Simulation summary

transition-state theory on ωB97M-V//r²SCAN+rVV10 predicts that the reaction O-H* + HfCl4 → O-HfCl3* + HCl at a full inhibitor layer of (dimethylamino)trimethylsilane (bound by SiMe3(NMe2) + H* → SiC3H9* + C2H7N; 2.8 per nm²) on non-crystalline SiO2 with 4.1 surface OH groups per square nanometer (1.45 nm² cell, gas at 10 Pa) (remark: not checked against measurements; one patch of a glass that a learned potential made; the slab has a lower form; with estimated vibrations) has a Arrhenius activation energy of the reaction from the adsorbed state (250 °C) of 1.04 eV, a log10 of the rate constant of the reaction from the adsorbed state in s⁻¹ (250 °C) of 1.6, a log10 of the reverse rate constant in s⁻¹ (250 °C) of 6.5 and a log10 of the reaction probability per collision (250 °C) of -10.0.
transition-state theory on ωB97M-V//r²SCAN+rVV10 gives the reaction [C5H7O2]* + Hf(NEtMe)4 → NEtMe* + [C5H7O2]Hf(NEtMe)3 (Hf(NEtMe)4 = tetrakis(ethylmethylamido)hafnium) at a full inhibitor layer of acetylacetone (enol) (bound by Hacac + NH2* → C5H7O2* + NH3; 3.4 per nm²) on amorphous Si3N4 with 4.3 NH2 and 4.3 NH per nm² (1.16 nm² cell, gas at 10 Pa) (remark: not checked against measurements; from a constrained structure, not a true saddle; its edge-sharing tetrahedra may be unusually reactive; one patch of a glass that a learned potential made; other bonds change too; the slab has a lower form; with estimated vibrations) a Arrhenius activation energy of the reaction from the adsorbed state (250 °C) of 6.11 eV, a log10 of the rate constant of the reaction from the adsorbed state in s⁻¹ (250 °C) of -45.7 and a log10 of the reaction probability per collision (250 °C) of -58.7.
transition-state theory on ωB97M-V//r²SCAN+rVV10 predicts that the reaction C5H13O3Si* + H2O → C5H14O3Si + OH* at a full inhibitor layer of trimethoxy(propyl)silane (bound by Si(nPr)(OMe)3 + H* → SiC5H13O2* + CH4O; 2.0 per nm²) on non-crystalline TiO2 with 4.1 surface OH groups per square nanometer (1.46 nm² cell, gas at 10 Pa) (remark: r2SCAN+rVV10 missed its lab check on layers' densities and losses; one patch of a glass that a learned potential made; the reference surface relaxed to a lower form; with estimated vibrations) has a Arrhenius activation energy of the reaction from the adsorbed state (250 °C) of 1.32 eV, a log10 of the rate constant of the reaction from the adsorbed state in s⁻¹ (250 °C) of 0.0, a log10 of the reverse rate constant in s⁻¹ (250 °C) of 9.8, a Arrhenius activation energy of desorption of the gaseous product (250 °C) of 1.28 eV, a log10 of the rate constant of desorption of the gaseous product in s⁻¹ (250 °C) of 7.1 and a log10 of the reaction probability per collision (250 °C) of -11.4.
transition-state theory on optB88-vdW//r²SCAN+rVV10 predicts that the reaction [C5H7O2]* + HfCp2Me2 → Me* + [C5H7O2]Hf(C5H5)2Me* (HfCp2Me2 = bis(cyclopentadienyl)dimethylhafnium) at a full inhibitor layer of acetylacetone (enol) (bound by Hacac → C5H7O2* + ½ H2; 2.7 per nm²) on pristine W(110) (1.48 nm² cell, gas at 10 Pa) (remark: not checked against measurements; an unconfirmed saddle; with estimated vibrations) has a Arrhenius activation energy of the reaction from the adsorbed state (250 °C) of 2.12 eV, a log10 of the rate constant of the reaction from the adsorbed state in s⁻¹ (250 °C) of -10.4, a log10 of the reverse rate constant in s⁻¹ (250 °C) of -2.4 and a log10 of the reaction probability per collision (250 °C) of -21.6.
transition-state theory on r²SCAN+rVV10 predicts that the reaction MoF6 → MoF6* (between the inhibitors) at a full inhibitor layer of butanethiol (bound by BuSH → C4H9S* + ½ H2; 5.6 per nm²), less one molecule per cell, on TiN (100), bare (1.78 nm² cell, gas at 10 Pa) (remark: not checked against measurements; from a constrained structure, not a true saddle; the adsorbed precursor is ionized, so this holds only at about one per cell; the inhibitors move aside, over an unknown barrier; the reference layer relaxed to a lower form; the top may be a constrained point on the way into the layer; with estimated vibrations) has a Arrhenius activation energy of the reaction from the adsorbed state (400 °C) of 0.19 eV, a log10 of the prefactor of the reaction from the adsorbed state in s⁻¹ (400 °C) of 12.2 and a log10 of the rate constant of the reaction from the adsorbed state in s⁻¹ (400 °C) of 10.7.
transition-state theory on r²SCAN+rVV10 gives the reaction Ru(tmm)(CO)3 → C7H5O3Ru* + H* (by C-H scission; Ru(tmm)(CO)3 = tricarbonyl(trimethylenemethane)ruthenium) at a full inhibitor layer of HCOOH (bound by HCOOH → CHO2* + ½ H2; 7.6 per nm²), less one molecule per cell, on bare Ru(0001) (1.57 nm² cell, gas at 10 Pa) (remark: not checked against measurements; an unconfirmed saddle; the inhibitors move aside, over an unknown barrier; with estimated vibrations) a Arrhenius activation energy of the reaction from the adsorbed state (250 °C) of 1.80 eV, a log10 of the prefactor of the reaction from the adsorbed state in s⁻¹ (250 °C) of 13.1, a log10 of the rate constant of the reaction from the adsorbed state in s⁻¹ (250 °C) of -4.2, a log10 of the reverse rate constant in s⁻¹ (250 °C) of 10.7 and a log10 of the reaction probability per collision (250 °C) of -14.1.
transition-state theory on r²SCAN+rVV10 predicts that the reaction Mo(CO)6 → Mo(CO)5* + CO at a full inhibitor layer of pyridine (bound by pyridine → pyridine*; 0.9 per nm²) on non-crystalline Al2O3 with 7.2 surface OH groups per square nanometer (1.11 nm² cell, gas at 10 Pa) (remark: not checked against measurements; one patch of a glass that a learned potential made; the slab has a lower form; with estimated vibrations) has a Arrhenius activation energy of the reaction from the adsorbed state (250 °C) of 1.11 eV, a log10 of the prefactor of the reaction from the adsorbed state in s⁻¹ (250 °C) of 12.3, a log10 of the rate constant of the reaction from the adsorbed state in s⁻¹ (250 °C) of 1.6, a log10 of the reverse rate constant in s⁻¹ (250 °C) of 7.0 and a log10 of the reaction probability per collision (250 °C) of -7.4.
transition-state theory on r²SCAN+rVV10 gives the reaction toluidine → C7H8N* + H* (by C-H scission; toluidine = p-toluidine) on pristine Cu(111) (0.88 nm² cell, gas at 10 Pa) (remark: this method missed its lab check on sticking probabilities) a Arrhenius activation energy of the reaction from the adsorbed state (250 °C) of 1.12 eV, a log10 of the prefactor of the reaction from the adsorbed state in s⁻¹ (250 °C) of 12.8, a log10 of the rate constant of the reaction from the adsorbed state in s⁻¹ (250 °C) of 2.0, a log10 of the reverse rate constant in s⁻¹ (250 °C) of 5.9 and a log10 of the reaction probability per collision (250 °C) of -4.0.